crystal; symmetry; theory; remark; mixing enthalpy with respect to Cm CuHgInTe₃ and Cm CuHgInS₃ [meV/atom]
triclinic ordered CuHgInTe₁.₅S₁.₅; P1; PBEsol+D3(BJ); doubtful: it includes the strain energy of another functional's geometry; 22.37